Calculated properties

Calculations on a Zn atom (bonded to 3 O at 1.90 to 1.92 Å; 2.7 Å from the defect's centre; 1.7 Å into the amorphous InGaZnO4 from the interface) at an O vacancy with added S (charge +6; 2.3 Å into the amorphous InGaZnO4 from the interface) in a stack of a-Al2O3/a-InGaZnO4 stack with DFT-HSE06 (remark: one small model of the interface; includes a wider rearrangement of the stack; an unsure alignment; atoms move off their sites; the passivant doesn't stay bonded at the defect) yield an intrinsic-atomic-orbital (IAO) charge of Zn (ground state) of 1.51 e.

With DFT-HSE06, we obtain for a Zn atom (bonded to 4 O at 1.95 to 2.12 Å; 2.0 Å from the defect's centre; 1.5 Å into the amorphous InGaZn4O7 from the interface) at an O vacancy (charge 0; 0.6 Å into the amorphous InGaZn4O7 from the interface) in a stack of a-HfO2/a-InGaZn4O7 stack (remark: one small model of the interface) an intrinsic-atomic-orbital (IAO) charge of Zn (ground state) of 1.46 e.